{"formula": "Ca₂Ba₂SbAsO", "sg": "I4mm, No. 107", "xc": "r2SCAN and r2SCAN+rVV10", "largest linear electro-optic coefficient [pm/V]": 4.13, "maximum n³r [pm/V]": 98.6, "max. EO figure of merit n³r/ε_r (ε_r parallel to the field) [pm/V]": 5.09}